DFT results

- 3C-SiC (F-43m), Pd on Si's site, charge +2: PBEsol (remark: from a small supercell, whose images affect the defect strongly) shortest Pd–C distance around Pd (×4) 2.00 Å, Pd–C stretching force constant for the 4 nearest C neighbors 8.0 eV/Å²
- SiCl(CH₃)₂* → Si(CH₃)₂* + Cl* on Ir(111): harmonic transition-state theory on r2SCAN+rVV10//rev-vdW-DF2 (remark: the same calculation in rev-vdW-DF2 missed its lab check on barriers) log10 kf(200 °C) in s⁻¹ 8.3, log10 kf(300 °C) in s⁻¹ 9.0, log10 kf(400 °C) in s⁻¹ 9.6, log10 of the reverse reaction rate per site in s⁻¹ at unit coverages and 300 °C 6.4
- β-PdBi₂, relaxed using the r2SCAN functional: HSE06 (remark: without dispersion, so weakly bound layers or chains may lie too far apart; the lattice has imaginary phonons at 295 K in one or more functionals) ρλ along the a axis at constant λ 11.4 ×10⁻¹⁶ Ω m², c-axis ρ₀λ figure of merit in the constant-mean-free-path approximation 14.7 ×10⁻¹⁶ Ω m², ρ0λ from the directionally averaged conductivity in the constant-mean-free-path approximation 12.4 ×10⁻¹⁶ Ω m²
- RhSi(010) surface (MnP prototype) with one oxygen adatom per simulation cell, surface cell area 142 Å²: r2SCAN (remark: not checked against measurements) share of surface-reflected electrons that conserve k∥ 0.73, electron interband reflection coefficient 0.46